Simulation summary

Crystal & Functional & Remark & Result \\
\hline
NbCr2 on AlGaN2(0001) & r2SCAN with HSE06 band edges & this method failed its lab check & electron barrier 1.40 eV; hole barrier 2.79 eV \\
CdZnTe$_2$(001)–HfIr$_3$ interface & r2SCAN with HSE06 band edges & this method failed its lab check & electron barrier 0.76 eV; hole barrier 0.72 eV \\
TiN(001) on top of C(110) (diamond type) & r2SCAN+rVV10 with HSE06 band edges & - & electron barrier 4.20 eV \\
TiRu(110) on a KDyS$_2$(10-14) substrate & r2SCAN+rVV10 with HSE06 band edges & this method failed a lab check: a barrier's change between two metals on one substrate; 4f levels left out & electron barrier 0.52 eV; hole barrier 2.65 eV \\